Mo2PbCaO8 (I-4); DFT (PBEsol); transverse speed of sound in a polycrystal 2.330 km/s; elastic Debye temperature 324.2 K
Fe3RuTa4 (P4/mmm); DFT (PBEsol); transverse speed of sound in a polycrystal 2.272 km/s; elastic Debye temperature 313.4 K